Compound, System, Method, Remark, C_Q(⁶⁷Zn) [MHz]
amorphous InGaZnO4 of low density (5.24 g/cm³), "Zn atom (bonded to 4 O; 2.73 Å from the defect) at interstitial H (charge +1; as a hydroxyl; nearest metals In at 2.6 Å, Zn at 2.7 Å, Zn at 2.7 Å, Zn at 2.7 Å and Ga at 3.3 Å)", HSE06 on r²SCAN geometries, such values missed their lab check; a learned potential made the glass, 32.7